Task: estimate the HSE06 ΔSCF result for a Hf atom (bonded to 6 O at 1.95 to 2.27 Å; 2.3 Å from the defect's centre; 1.4 Å into the monoclinic HfO2 from the interface) at an O vacancy (charge +2; 1.5 Å into the monoclinic HfO2 from the interface) in a stack of m-phase HfO2(001) on an amorphous SiO2 layer (remark: atoms' shifts narrowly missed their lab check; one small model of the interface; the frozen core made Hf's shifts 21% too large in test molecules).
Answer: Hf 4f XPS peak shift on the binding-energy scale, measured from the mean position inside the defect-free monoclinic-phase HfO2 1.68 eV

Task: estimate the PBEsol ΔSCF on r2SCAN geometries result for an O self-interstitial complexed with the H interstitial in baddeleyite-type HfO2 (charge +1, on the O site with 3 Hf at 2.04 to 2.14 Å, atom: Hf with 8 O at 2.05 to 2.30 Å, 2.1 Å from the defect) (remark: such values missed their lab check, which had only other elements; the frozen core may make Hf's shifts 10 to 20% too large).
Answer: change in hafnium 4f binding energy from its perfect-crystal value 0.38 eV

Q: What does r2SCAN ΔSCF give for a Hf atom (bonded to 7 O at 2.06 to 2.76 Å; 4.0 Å into the amorphous HfO2 from the electrode's outer plane) in a stack of Pt(111)/a-HfO2/Pt(111) (remark: atoms' shifts narrowly missed their lab check; one small model of the interface; the stack has a lower, rebuilt form; the shift's zero is unsure by a few tenths of an eV; the frozen core made Hf's shifts 21% too large in test molecules)?
A: The Hf 4f peak shift toward higher binding energy from the average position in a-HfO2 at 3 to 5.5 Å from the metal surface is -0.01 eV.

Q: What does r2SCAN ΔSCF give for interstitial N in HfZrO4 (Pc) (polar orthorhombic phase, Hf and Zr in alternate (001) planes, charge -1, on the O site with 2 Zr at 2.04 to 2.16 Å and 1 Hf at 2.13 Å, atom: Hf with 7 O at 2.04 to 2.87 Å and 1 N at 2.15 Å, 2.2 Å from the defect) (remark: such values missed their lab check, which had only other elements; the frozen core may make Hf's shifts 10 to 20% too large)?
A: The change in hafnium 4f binding energy from its perfect-crystal value is -0.40 eV, the initial-state contribution to the Hf 4f core-level shift relative to the perfect crystal is -0.31 eV and the final-state relaxation contribution to the Hf 4f BE shift from the perfect-lattice value is -0.09 eV.

Q: What does r2SCAN ΔSCF on HSE06 geometries give for a Hf atom (bonded to 6 O at 2.08 to 2.76 Å and 1 Al at 3.09 Å; 2.1 Å from the defect's centre; 0.4 Å into the amorphous HfO2 from the interface) at an O vacancy (charge -2; 0.5 Å into the amorphous Al2O3 from the interface) in a stack of amorphous HfO2 on amorphous Al2O3 (remark: atoms' shifts narrowly missed their lab check; one small model of the interface; the frozen core made Hf's shifts 21% too large in test molecules)?
A: The Hf 4f BE shift (reference: mean peak position inside the amorphous HfO2, defect absent) is -1.34 eV.

Task: estimate the r2SCAN ΔSCF result for a Hf atom (bonded to 7 O at 2.04 to 2.38 Å; 2.1 Å from the defect's centre; 3.2 Å into the monoclinic HfO2(010) from the electrode's outer plane) at an O vacancy (2.1 Å into the monoclinic HfO2(010) from the electrode's outer plane) in a stack of O-enriched TiN(001)/monoclinic HfO2(010)/TiN(001) heterostructure (O excess of 7.5 nm⁻²) (remark: atoms' shifts narrowly missed their lab check; one small model of the interface; includes a wider rearrangement of the stack; the shift's zero is unsure by a few tenths of an eV; the frozen core made Hf's shifts 21% too large in test molecules).
Answer: Hf 4f binding energy minus its mean over atoms 3 to 5.5 Å from the metal in monoclinic HfO2(010) without the defect 0.39 eV

Task: estimate the HSE06 ΔSCF result for a Hf atom (bonded to 6 O at 1.98 to 2.51 Å; 2.5 Å from the defect's centre; 2.5 Å into the amorphous HfO2 from the interface) at interstitial H (charge +1; 0.2 Å into the amorphous HfO2 from the interface) in a stack of bilayer of a-HfO2 on top of a-In3GaZn2O8 (remark: atoms' shifts narrowly missed their lab check; one small model of the interface; the frozen core made Hf's shifts 21% too large in test molecules).
Answer: Hf 4f binding energy shift with respect to the same atom without the defect 0.45 eV

Q: What does HSE06 ΔSCF give for a Hf atom (bonded to 5 O at 1.99 to 2.25 Å and 1 N at 2.25 Å; bonded to the added N; 0.6 Å into the amorphous HfO2 from the interface) at an O vacancy with added NH (charge 0; 1.0 Å into the amorphous In2O3 from the interface) in a stack of bilayer of a-HfO2 on top of a-In2O3 (remark: atoms' shifts narrowly missed their lab check; one small model of the interface; the frozen core made Hf's shifts 21% too large in test molecules)?
A: The Hf 4f binding energy shift with respect to the same atom without the defect is 0.00 eV.

Task: estimate the PBEsol ΔSCF on HSE06 geometries result for a Hf atom (bonded to 6 O at 2.05 to 2.10 Å; 2.3 Å from the defect's centre; 4.2 Å into the orthorhombic Hf0.5Zr0.5O2 from the interface) at an O vacancy (charge +2; 3.0 Å into the orthorhombic Hf0.5Zr0.5O2 from the interface) in a stack of Hf0.5Zr0.5O2 (orthorhombic, (100) orientation) on SiO2 (amorphous) (remark: atoms' shifts narrowly missed their lab check; one small model of the interface; the alloy is an ordered stand-in; the frozen core made Hf's shifts 21% too large in test molecules).
Answer: Hf 4f binding energy shift with respect to the same atom without the defect 0.40 eV, initial-state component of the Hf 4f CLS vs. the same atom in the defect-free cell 0.41 eV and screening part of the defect-induced Hf 4f core-level shift (same atom, with vs. without the defect) -0.01 eV

Task: estimate the r2SCAN ΔSCF on HSE06 geometries result for a Hf atom (bonded to 6 O at 1.95 to 2.63 Å; 2.8 Å into the amorphous HfO2 from the interface) in a stack of HfO2 film on the Ge(001) substrate (remark: atoms' shifts narrowly missed their lab check; one small model of the interface; the frozen core made Hf's shifts 21% too large in test molecules).
Answer: core-level shift (CLS) of Hf 4f from its mean binding energy at interior sites of the amorphous HfO2 -0.22 eV